DFT results

compound & symmetry & system & functional & remark & result \\
\hline
θ-Al$_{2}$O$_{3}$ & C2/m & $\mathrm{N_{O}}$-$\mathrm{V_{Al}}$ associate, in its lowest form at each charge & DFT (r2SCAN) & not checked against measurements & (+1/0) level relative to the valence band maximum 1.69 eV; dε(+1/0)/dP, referenced to the VBM 6 meV/GPa; rate of change with pressure of E$_{C}$ − E$_{T}$ for the (+1/0) level 39 meV/GPa \\
reaction Ti(CH3CH(CH2)CH3)Cl3* → Ti(CH3C(CH2)CH3)Cl3* + H* on Al-terminated γ-TiAl(110) & - & - & r2SCAN+rVV10//rev-vdW-DF2 & this method puts whole depositions too far uphill; the slab's lower magnetic state isn't used & energy of reaction with all species adsorbed separately 0.20 eV \\
H-transfer step from adsorbed CHCHCHCHC to the Ru(10$\bar{1}$1) surface, CHCHCHCHC* → CHCCHCHC* + H* & - & - & rev-vdW-DF2 & this method missed its lab check; the saddle is mainly another motion than the bond's breaking & activation barrier relative to the adsorbed reactant 0.79 eV \\
the gas-phase dissociative ionization e⁻ + TiHF3 → TiF3 + H⁺ + 2 e⁻ & - & - & CCSD(T)//ωB97X-D3(BJ) & not checked against measurements & E$_{th}$ (thermochemical, 0 K) 16.01 eV \\
oxidation of the Ge–Si bond in Ge(SiH$_{3}$)(OH)$_{2}$-SiH$_{3}$ (a cluster model of SiGe) by aqueous H$_{2}$O$_{2}$ in the presence of F⁻ & - & 3 further explicit waters, etchant at 1 mol/L, its parts already together, multistep oxidation & PBE0-D3(BJ)/SMD//B3LYP-D4 & this method missed its lab check; ωB97M-V's barriers for Ge and SiGe are far above those from measured etch rates & maximum Gibbs energy rise from the reactants or any minimum to a later transition state at 25 °C 67.1 kJ mol⁻¹; log10 of the Eyring rate constant per bond (s⁻¹) at 25 °C and 1 M preassociated etchant 1.0 \\
solid Ti(C15H27NSi)(C4H6) (C15H27NSi has SMILES Cc1c(C)c(C)[c-]([Si](C)(C)[N-]C(C)(C)C)c1C, C4H6 has SMILES C=CC=C) & - & molecular crystal, space group P212121, 4 formula units per primitive cell, an ordered model of a disordered crystal & r2SCAN+rVV10//rev-vdW-DF2 & the same calculation in rev-vdW-DF2 missed its lab check on differences between like compounds & electronic sublimation energy (no vibrational corrections) 129.7 kJ mol⁻¹; approximate solid-to-gas enthalpy change at 298 K (static energy change − 2RT) 124.7 kJ mol⁻¹ \\
AlN in the flat-layer P6_3/mmc-type hexagonal structure (planarity imposed), with Ca on 8.33% and Si on 8.33% of cation sites & - & clamped to the wurtzite phase's (0001) plane at 0% biaxial strain, one quasi-random Al40Ca4Si4N48 cell & r2SCAN+rVV10 & - & effective CN of Al 3.5; mean interatomic distance from Al to its bonded neighbors 1.826 Å; effective CN of Ca 4.4; mean interatomic distance from Ca to its bonded neighbors 2.123 Å; effective CN of Si 3.6; mean interatomic distance from Si to its bonded neighbors 1.754 Å \\
non-crystalline HfO$_{2}$ carrying 6.7 OH per nm² of surface & - & C atom (bonded to H, C and N; one of 2 alike) of intact adsorbed 1,3-dimethylimidazol-2-ylidene, coverage 0.84 per nm² & PBEsol ΔSCF on r2SCAN+rVV10 geometries & its lab check passed, but had no case like this; one small patch, and a learned potential made the glass & C 1s XPS binding energy referred to the vacuum level of the surface before adsorption and calibrated to a single measured peak 290.74 eV \\
excess Rh atom in non-crystalline Pd$_{80}$Si$_{20}$ & - & relaxed from the largest voids, mean over sites & PBEsol on r2SCAN geometries & not checked against measurements; a learned potential made the glass & solution energy referenced to bulk Rh 0.63 eV; E$_{sol}$ at the saddle point of the easiest hop, referenced to bulk Rh 1.60 eV \\
CHC/Mo$_{5}$Si$_{3}$(110) (Si-terminated) & - & - & rev-vdW-DF2 & - & shortest C–Si bond length between adsorbate and surface 1.82 Å; shortest C–Mo bond length between adsorbate and surface 2.25 Å; adsorbate C–C bond length 1.32 Å; length of the C–H bond in the adsorbed state 1.09 Å \\
cyclo[CCCHCHCH](a) → CCHCHCHC(a) step on a RhAl(110) slab with mixed Al–Rh termination & - & - & RPBE//rev-vdW-DF2 & not checked against measurements & energy of reaction with all species adsorbed separately 0.31 eV \\
substrate-free ZrO$_{2}$ film with a thickness of 6 cation layers, cut parallel to the (001) plane of the polar Pca21 crystal & - & polar axis c, at -1.5% biaxial strain, bare, faces named by its polarization as cut & r2SCAN on r2SCAN+rVV10 geometries & not checked against measurements; the film left that phase as it relaxed, and what it became depends on the search & surface excess energy per unit area, averaged over both sides and referenced to the equally strained crystal 1.470 J/m2; energy with respect to strain-free monoclinic bulk (P21/c) 475.1 meV per cation; vacuum level difference between the polar faces (positive minus negative) 0.00 eV \\
zinc-blende SiC & - & $\mathrm{V_{Si}}$-mediated $\mathrm{N_{Si}}$ diffusion, path: the lowest for long-range travel, charge -1 & DFT (r2SCAN) & a rival form or path lies close; not checked against measurements & lowest principal value of the migration dipole tensor, P$_{saddle}$ − ⟨P$_{ground}$⟩ with the ground state averaged over its orientations (positive when it dilates the lattice) -11.0 eV; middle eigenvalue of ΔP = P$_{saddle}$ − ⟨P$_{ground}$ state⟩, with ⟨ ⟩ the average over orientations (positive for lattice expansion) 18.3 eV; maximum eigenvalue of the elastic dipole difference P$_{saddle}$ − ⟨P$_{gs}$⟩, with ⟨ ⟩ the average over orientations (positive = expansive) 31.7 eV \\
amorphous InGaZnO$_{4}$ with a low mass density of 4.75 g cm⁻³ & - & O atom (bonded to 3 In and 1 Ga; to 2 In, 1 Ga and 1 Zn without the defect; 3.57 Å from the defect) at an O vacancy (charge 0; the missing O was bonded to 2 In and 1 Zn; nearest metals In at 1.8 Å, Zn at 2.2 Å, In at 2.5 Å, Ga at 3.3 Å and In at 3.6 Å) & DFT (r2SCAN) & not checked against measurements; a learned potential made the glass; includes a lasting rearrangement of the glass; with the core hole its sign may differ & O 1s binding energy shift without final-state effects, relative to the O average in the defect-free film -0.01 eV; initial-state O 1s core-level binding energy shift relative to the same atom in the defect-free structure 0.03 eV \\
F occupying the oxygen site in amorphous 4:1:1 In-Ga-Zn oxide & - & mean over sites, Fermi level at the conduction band minimum, against ½F2 and ½O2 & DD-PBE0 & a learned potential made the glass; not checked against measurements; the sites that gave a value needn't be typical; some sites trap no further electrons; some of its traps are shallow in r2SCAN, and may ionise in a larger cell & charged-state formation energy (q = -1) 0.87 eV \\
antipolar Hf$_{0.5}$Zr$_{0.5}$O$_{2}$ (orthorhombic, Pbca, No. 61) with cation-site occupancies of 6.25% La and 6.25% Al and a compensating O-site vacancy fraction of 3.12% & - & stress-free, one quasi-random Hf14Zr14La2Al2O62 cell & DFT (LDA) & not checked against measurements; the polar phase is strongly distorted & energy referenced to the polar Pca21 structure -8.2 meV per formula unit \\
orthorhombic LuTe$_{3}$ & Cmcm & r2SCAN structure, axes a < c < b & PBEsol + Boltzmann transport with a constant relaxation time & the same calculation in r2SCAN missed its lab check on Hall coefficients for a constant mean free path; without dispersion, so weakly bound layers or chains may lie too far apart; so anisotropic that a polycrystal's value can lie far from the mean; numerically unsure, as it hardly conducts in one direction & initial slope dρ_H/dB of the ordinary Hall resistivity for B ∥ a at 295 K (negative if electron-like) -0.649 ×10⁻¹⁰ m³/C; ordinary low-field Hall coefficient R$_{H}$ for B ∥ b at 295 K (negative for electrons) 0.464 ×10⁻¹⁰ m³/C; low-field ordinary Hall coefficient R$_{H}$ at 295 K for B ∥ c -9.16 ×10⁻¹⁰ m³/C; directional mean of the ordinary Hall coefficient for ω$_{cτ}$ ≪ 1 at 295 K (R$_{H}$ < 0 for electrons) -3.12 ×10⁻¹⁰ m³/C \\
gaseous W(PF3)⁻ & - & doublet, anion of: (trifluorophosphine)tungsten & ωB97M-V//ωB97X-D3(BJ) & a ground state's spin is unsure & electronic spin-state splitting E$_{quartet}$ − E$_{doublet}$ 0.03 eV \\
Al–Br pair (neutral atoms, isolated) & - & lowest electronic state found, relative to the separate atoms & scalar-relativistic LDA & not checked against measurements & interaction energy at a separation of 1.8 Å -2.549 eV; interaction energy at a separation of 2 Å -4.556 eV \\
gas-phase abstraction Cu(iPr-amd) + CH3 → Cu(CH3CH(CH3)NC(CH2)NCH(CH3)CH3) + CH4 & - & iPr-amd: N,N'-diisopropylacetamidinate & ωB97X-D3(BJ) & - & Hirshfeld atomic charge of copper in product 1 0.37 e; length of the new carbon–hydrogen bond in the second reaction product 1.10 Å; C-H Mayer BO (bond formed, product 2) 1.00; net charge on C in the second product from Hirshfeld population analysis -0.17 e \\
tetragonal SrRh$_{2}$As$_{2}$ & I4/mmm & r2SCAN structure & HSE06 + Boltzmann transport with a constant mean free path & the same calculation in r2SCAN missed its lab check; the mean Hall coefficient's sign depends on the scattering that is assumed & single-band carrier concentration at 295 K from the absolute value of the mean R$_{H}$ 7.96 ×10²² cm⁻³; Hall mobility per nanometre of carrier mean free path (T = 295 K) 0.470 cm² V⁻¹ s⁻¹ \\
gas-phase dissociative ionization e⁻ + SiHMeCl → SiHCl + CH3⁺ + 2 e⁻ & - & - & PBE0-D3(BJ)//ωB97X-D3(BJ) & not checked against measurements & E$_{th}$ (thermochemical, 0 K) 12.60 eV \\
barium-doped Hf$_{0.5}$Zr$_{0.5}$O$_{2}$, monoclinic P21/c polymorph, 3.12% cation-site substitution, 1.56% of O sites vacant as compensation & - & clamped to the polar phase's (001) plane at +3% biaxial strain, in its own lowest orientation, one quasi-random Zr16Hf15BaO63 cell & r2SCAN+rVV10 & - & unit-cell volume per cation site 35.52 Å³; average in-plane stress (positive = tensile, negative = compressive) 3.2 GPa \\
amorphous SiO2 between TaN(001) electrodes with 4.0 more O per nm² & - & O atom (bonded to 1 Si at 1.61 Å and 1 Ta at 2.02 Å with an angle of 132°; 2.1 Å into the amorphous SiO2 from the electrode's outer plane) in a stack & r2SCAN ΔSCF & atoms' shifts narrowly missed their lab check; one small model of the interface; the shift's zero is unsure by a few tenths of an eV & O 1s core-level shift with respect to the mean binding energy in a-SiO$_{2}$ 3–5.5 Å from the metal -1.57 eV \\
bare (10$\bar{1}$0) β-Si$_{3}$N$_{4}$ & - & surface N atom (bonded to H and 2 Si; 0.1 Å below the adsorbate-free surface's top heavy atom) beside reacted HF (split into F (on Si) and H (on N)), coverage 0.76 per nm² & r2SCAN+rVV10 & other products may be lower & N–H bond length 1.02 Å; shortest N–Si bond length 1.69 Å; longest N–Si bond 1.70 Å \\
surface reaction MoF$_{5}$(ads) + H(ads) → MoF$_{4}$(ads) + HF(ads) on Si-terminated hexagonal MoSi$_{2}$(10$\bar{1}$1) & - & - & optB88-vdW//rev-vdW-DF2 & this method puts whole depositions too far uphill; the surface itself rearranges & energy of reaction with all species adsorbed separately 0.93 eV \\
H-capped silicon (100)-(2×1) surface, one H on each atom of the dimers & - & reaction Si-H* + Ru(dmpd)2 → Si-Ru(dmpd)* + Hdmpd (with further changes of bonds; Ru(dmpd)2 = bis(2,4-dimethylpentadienyl)ruthenium), 1.18 nm² cell, gas at 10 Pa & transition-state theory on optB88-vdW//r2SCAN+rVV10 & r2SCAN+rVV10 missed its lab check on sticking probabilities; a lower path may exist; crowded by its periodic images; the saddle may be that of another motion; with estimated vibrations & activation energy of the reaction from the adsorbed state, from the local Arrhenius slope at 250 °C 1.24 eV; log10 k$_{fwd}$ (k$_{fwd}$ in s⁻¹, adsorbed reactant) at 250 °C -2.1; log10 of the reverse rate constant in s⁻¹ at 250 °C 1.7; log10 of the reactive sticking coefficient at 250 °C -12.8 \\
the gas-phase ion-pair formation e⁻ + FeF(CO)2 → FeF(CO)⁻ + CO⁺ + e⁻ & - & - & ωB97M-V//ωB97X-D3(BJ) & not checked against measurements; unsure, as CCSD(T) disagrees; a ground state's spin is unsure; spin-contaminated & E$_{th}$ (thermochemical, 0 K) 13.69 eV \\
In-Ga-Zn oxide (amorphous, 2:2:1 metal atomic ratio) & - & In atom (bonded to 6 O at 2.09 to 2.39 Å), defect-free, quenched sample 6 & LAK on r2SCAN geometries & such values missed their lab check, which had only other elements; a learned potential made the glass & ¹¹⁵In quadrupolar coupling constant C_Q 223 MHz \\
silicon-rich hydrogenated amorphous silicon nitride (SiN:H) with 13% H (modelled as Si52N56H16) & - & reaction Si-Si + H2O → Si-OH + H-Si of one molecule with one Si-Si bond, at one 2.6 Å bond picked for a low transition state, with the attacked Si bonded to 2 N and 2 Si, and the leaving Si to 1 N and 3 Si at angles of 109°, 112° and 126° to the bond & transition-state theory on r2SCAN+rVV10 & not checked against measurements; the glass is a bond-switching model; no tunnelling or back reaction & log10 of the frequency factor in s⁻¹ at 900 °C, zero-point term included 12.0 \\
wurtzite InN & P6$_{3}$mc & $\mathrm{Sb_{In}}$, charge +2, no free-carrier scattering, 1e20 defects/cm³ & HSE06 (partly with r2SCAN force constants) + T-matrix and Boltzmann transport & the same calculation in r2SCAN missed its lab check on dopants that give free carriers; the defect's scattering is probably a little low & mean phonon scattering rate at 0.5 THz due solely to defect-induced IFC changes 0.0051 ns⁻¹; mean phonon scattering rate at 1 THz due solely to defect-induced IFC changes 0.087 ns⁻¹; mean phonon scattering rate at 1.5 THz due solely to defect-induced IFC changes 0.48 ns⁻¹; mean phonon scattering rate at 2 THz due solely to defect-induced IFC changes 1.8 ns⁻¹; mean phonon scattering rate at 3 THz due solely to defect-induced IFC changes 20 ns⁻¹; mean phonon scattering rate at 4 THz due solely to defect-induced IFC changes 29 ns⁻¹ \\
clean copper (111) surface & - & reaction Hf(NMe2)4 → C8H23HfN4* + H* (by C-H scission; Hf(NMe2)4 = tetrakis(dimethylamido)hafnium) at a full inhibitor layer of hexafluoroacetylacetone (enol) (bound by Hhfac → C5HO2F6* + ½ H2; 2.7 per nm²), less one molecule per cell,, 1.48 nm² cell & optB88-vdW//r2SCAN+rVV10 & not checked against measurements; an unconfirmed saddle; the inhibitors move aside, over an unknown barrier & transition-state energy relative to the separated reactants -0.85 eV; reaction barrier from the adsorbed state 0.47 eV \\